Simulation summary

Bi₂Br₅Cl, two-dimensional crystal; DFT-r2SCAN; avg. NN distance r_NN 2.826 Å; height difference Δz between the highest and lowest atoms 3.362 Å; lattice parameter a 7.278 Å; b 12.42 Å; mean interatomic distance between bromine and its 2 nearest neighbouring atoms 2.882 Å; mean interatomic distance between chlorine and its 2 nearest neighbouring atoms 2.743 Å
α-titanium(112̄0) (No. 194), 8.8-Å-thick slab; DFT-PBE; avg. NN distance r_NN 2.762 Å; slab thickness between the outermost nuclei 7.115 Å; minimum interatomic distance 2.733 Å
SnCrTe₃, two-dimensional crystal; DFT-PBEsol; avg. NN distance r_NN 2.733 Å; height difference Δz between the highest and lowest atoms 3.426 Å; lattice parameter a 6.948 Å; mean interatomic distance between tin and its 4 nearest neighbouring atoms 2.769 Å
Fe₂PtPd(110) (No. 47), 8.7-Å-thick slab; DFT-PBEsol; avg. NN distance r_NN 2.594 Å; slab thickness between the outermost nuclei 6.507 Å; minimum interatomic distance 2.583 Å
Mo₂SeS₃ (No. 8), two-dimensional crystal, 1L; PBE+D3(BJ); avg. NN distance r_NN 2.421 Å; height difference Δz between the highest and lowest atoms 3.463 Å; lattice parameter a 6.362 Å; b 11.02 Å
TiNbSi₄(110) (No. 22), 8.3-Å-thick slab; DFT-PBEsol; avg. NN distance r_NN 2.497 Å; slab thickness between the outermost nuclei 7.486 Å; minimum interatomic distance 2.439 Å
ilmenite lithium metaniobate(0001), 18.9-Å-thick slab; DFT-PBEsol; avg. NN distance r_NN 1.924 Å; slab thickness between the outermost nuclei 17.14 Å; minimum interatomic distance 1.880 Å
rock-salt tantalum(IV) carbide(001) (No. 225), 11.2-Å-thick slab; DFT-PBE; avg. NN distance r_NN 2.186 Å; slab thickness between the outermost nuclei 9.100 Å; minimum interatomic distance 2.108 Å
La₂AgCuSi₂(112̄0) (No. 187), 8.5-Å-thick slab; DFT-PBEsol; avg. NN distance r_NN 2.595 Å; slab thickness between the outermost nuclei 6.503 Å; minimum interatomic distance 2.322 Å
ZnCd₃Se₄ (No. 121), two-dimensional crystal, 3-layer; PBE+D3(BJ); avg. NN distance r_NN 2.622 Å; height difference Δz between the highest and lowest atoms 12.59 Å; mean interlayer distance 4.790 Å
FePtNi(100) (No. 44), 6.7-Å-thick slab; DFT-PBE; avg. NN distance r_NN 2.500 Å; slab thickness between the outermost nuclei 5.277 Å; minimum interatomic distance 2.437 Å
hexagonal iron monogermanide(101̄0) (No. 191), 7.2-Å-thick slab; DFT-PBE; avg. NN distance r_NN 2.435 Å; slab thickness between the outermost nuclei 5.556 Å; minimum interatomic distance 2.419 Å